Computed values

GaN, Si_N defect, charge 0, spin 1/2, about C1 symmetry, nucleus: Ga with 4 N at 1.93 to 1.95 Å, 4.99 Å from the atom with the most spin by r²SCAN on HSE06 geometries -> ⁶⁹Ga quadrupole coupling constant -6.76 MHz, ∫(ρ↑ − ρ↓) dV over the atom's Voronoi cell 0.007 electrons